DFT results

At the r2SCAN level, K2ZnSi2O6 [C2221, No. 20] shows a static dielectric constant κ of 7.5.

According to r2SCAN, the (10-11) surface of CoRu3 [P63/mmc] has a work function Φ of 4.71 eV.